Q: What does r²SCAN + T-matrix and Boltzmann transport give for a calcium-on-carbon substitution in 4H-SiC in P6<sub>3</sub>mc, No. 186 (Ca_C(h) in 4H, charge state +3, 1 unpaired e⁻, off-center relaxation, phonon scattering by free carriers omitted, N = 1×10^20 cm^-3, orientationally averaged) (remark: this method missed its lab check on dopants that give free carriers; the defect's scattering is probably a little low; leaves out scattering by the defect's spin or reorientation; may not be converged in the phonon mesh; rough, as its electronic state depends on the k-points)?
A: The k<sub>L</sub> (T = 200 K) is 209 W/(m·K), the k<sub>L</sub> (T = 400 K) is 104 W/(m·K) and the k<sub>L</sub> (T = 600 K) is 76.0 W/(m·K).